Calculated properties

We ran GGA-PBEsol on YAuGa (space group P6_3/mmc) and found that its heat of formation is -0.85 eV per atom.